{"compound": "NaMo2O4", "space_group": "P-1, triclinic", "method": "r2SCAN+rVV10", "calculated density [g/cc]": 5.54, "decomposition energy (negative if stable) [meV atom⁻¹]": 7, "cohesive energy [eV/atom]": 5.59}
{"compound": "Rb2Li4O3", "space_group": "C2/m, monoclinic", "method": "r2SCAN+U", "calculated density [g/cc]": 3.39, "decomposition energy (negative if stable) [meV atom⁻¹]": 67}
{"compound": "TaSiSe", "space_group": "P4/nmm", "method": "r²SCAN", "calculated density [g/cc]": 8.37, "decomposition energy (negative if stable) [meV atom⁻¹]": 66, "cohesive energy [eV/atom]": 5.68, "DOS at the Fermi level [per eV per atom]": 0.35}
{"compound": "NaAuTe", "space_group": "Pmma, orthorhombic", "method": "rev-vdW-DF2", "calculated density [g/cc]": 6.48}
{"compound": "AgBrCl2", "space_group": "P4_2/m, tetragonal", "system": "no spin", "method": "PBE", "calculated density [g/cc]": 2.13, "cohesive energy [eV/atom]": 1.96}
{"compound": "Ba2Be2SbAs3", "space_group": "Imm2", "method": "PBE", "calculated density [g/cc]": 5.44, "decomposition energy (negative if stable) [meV atom⁻¹]": 11, "cohesive energy [eV/atom]": 3.50, "DOS at the Fermi level [per eV per atom]": 0.04}
{"compound": "Na2Cu7S8", "space_group": "R-3m, rhombohedral", "method": "r²SCAN", "calculated density [g/cc]": 4.30, "decomposition energy (negative if stable) [meV atom⁻¹]": 15, "cohesive energy [eV/atom]": 3.59, "DOS at the Fermi level [per eV per atom]": 0.41}
{"compound": "MnBrCl", "space_group": "Pmn2_1, orthorhombic", "method": "r2SCAN+U+rVV10", "calculated density [g/cc]": 3.89, "decomposition energy (negative if stable) [meV atom⁻¹]": 31}